First-principles data

* Ir2Al3 [No. 164], neutral aluminum vacancy (6-fold site), 45 atoms per supercell: r2SCAN mean outward shift of the defect site's first shell of neighbours -0.065 Å, largest shift of a host atom 0.067 Å
* V2FeNiSn2 [No. 122], neutral tin vacancy, 24 atoms per supercell: PBEsol mean outward shift of the defect site's first shell of neighbours -0.216 Å, largest shift of a host atom 1.257 Å
* InAlPSb [No. 156], neutral antimony-on-phosphorus antisite defect, 36 atoms per supercell: r2SCAN mean outward shift of the defect site's first shell of neighbours 0.202 Å, largest shift of a host atom 0.220 Å
* Ti4CuAl5 [No. 156], neutral aluminum vacancy (site 5 of 5), 40 atoms per supercell: r2SCAN mean outward shift of the defect site's first shell of neighbours 0.022 Å, largest shift of a host atom 0.068 Å
* Ga4Al3As7 [No. 5], neutral aluminum vacancy (site 2 of 2), 56 atoms per supercell: r2SCAN mean outward shift of the defect site's first shell of neighbours -0.200 Å, largest shift of a host atom 0.204 Å
* Co5Ni2Al5 [No. 5], neutral cobalt-on-aluminum antisite defect (next to 8 Al, 2 Co and 2 Ni), 36 atoms per supercell: PBEsol mean outward shift of the defect site's first shell of neighbours -0.033 Å, largest shift of a host atom 0.114 Å
* Ti2TaRu4Al [No. 160], neutral tantalum vacancy, 32 atoms per supercell: r2SCAN mean outward shift of the defect site's first shell of neighbours 0.003 Å, largest shift of a host atom 0.105 Å
* K4CdCl6 [No. 167], neutral potassium vacancy (6-fold site), 44 atoms per supercell: r2SCAN mean outward shift of the defect site's first shell of neighbours 0.048 Å, largest shift of a host atom 0.110 Å
* WNi7 [No. 187], neutral nickel vacancy (site 1 of 3), 24 atoms per supercell: r2SCAN mean outward shift of the defect site's first shell of neighbours -0.016 Å, largest shift of a host atom 0.023 Å
* CdHg3S2Te2 [No. 38], neutral mercury vacancy (site 2 of 2), 32 atoms per supercell: PBEsol mean outward shift of the defect site's first shell of neighbours -0.319 Å, largest shift of a host atom 0.581 Å
* SrCaSi [No. 216], neutral silicon vacancy, 24 atoms per supercell: r2SCAN mean outward shift of the defect site's first shell of neighbours 0.178 Å, largest shift of a host atom 0.517 Å
* InAl5As5Sb [No. 6], neutral arsenic-on-aluminum antisite defect (site 5 of 5), 24 atoms per supercell: r2SCAN mean outward shift of the defect site's first shell of neighbours 0.146 Å, largest shift of a host atom 0.166 Å
* ordered Hf0.5Ti0.5O2 [No. 4], neutral hafnium vacancy, 24 atoms per supercell: r2SCAN mean outward shift of the defect site's first shell of neighbours 0.298 Å, largest shift of a host atom 1.029 Å
* Ca2RuZn3 [No. 166], neutral calcium-on-ruthenium antisite defect, 24 atoms per supercell: r2SCAN mean outward shift of the defect site's first shell of neighbours 0.149 Å, largest shift of a host atom 0.158 Å
* Sc2CoGa [No. 123], neutral scandium vacancy, 32 atoms per supercell: r2SCAN mean outward shift of the defect site's first shell of neighbours -0.072 Å, largest shift of a host atom 0.438 Å
* La2Pt2Au [No. 127], neutral lanthanum vacancy, 30 atoms per supercell: r2SCAN mean outward shift of the defect site's first shell of neighbours -0.069 Å, largest shift of a host atom 0.148 Å
* Ti3AuN [No. 221], neutral nitrogen vacancy, 35 atoms per supercell: r2SCAN mean outward shift of the defect site's first shell of neighbours -0.026 Å, largest shift of a host atom 0.032 Å
* In2Ga2Al3Sb7 [No. 44], neutral gallium-on-indium antisite defect, 28 atoms per supercell: HSE06 mean outward shift of the defect site's first shell of neighbours -0.128 Å, largest shift of a host atom 0.140 Å
* CdHg3Zn2S6 [No. 156], neutral sulfur vacancy (site 6 of 6), 36 atoms per supercell: HSE06 mean outward shift of the defect site's first shell of neighbours 0.019 Å, largest shift of a host atom 1.442 Å
* Ga4Al2PAs5 [No. 146], neutral aluminum vacancy (site 2 of 2), 48 atoms per supercell: r2SCAN mean outward shift of the defect site's first shell of neighbours -0.175 Å, largest shift of a host atom 0.190 Å
* LiNbWO6 [P-421m], neutral Nb-on-W antisite, 36-atom cell: r2SCAN mean outward shift of the defect site's first shell of neighbours 0.065 Å, largest shift of a host atom 0.104 Å
* Zr2CS MAX phase, neutral carbon vacancy, 32 atoms per supercell: r2SCAN mean outward shift of the defect site's first shell of neighbours 0.078 Å, largest shift of a host atom 0.079 Å
* GaAl7N4P4 [No. 8], neutral phosphorus vacancy (site 4 of 4), 48 atoms per supercell: r2SCAN mean outward shift of the defect site's first shell of neighbours -0.251 Å, largest shift of a host atom 0.342 Å
* HfCoAl5 [No. 123], neutral aluminum-on-hafnium antisite defect, 28 atoms per supercell: r2SCAN mean outward shift of the defect site's first shell of neighbours -0.033 Å, largest shift of a host atom 0.062 Å